First-principles data

At the r²SCAN+rVV10 level, initially clean monoclinic WO3(001) with 0.9 HBr per nm² adsorbed (1.08 nm² surface cell) (remark: from a provisional projection) shows a pre-modification mean ICOHP of the back bonds to O that survive, at surface W that becomes bonded to 1 added Br of -7.78 eV and a mean ICOHP of remaining tungsten–oxygen back bonds after the modification at surface W attached to 1 added Br of -7.32 eV.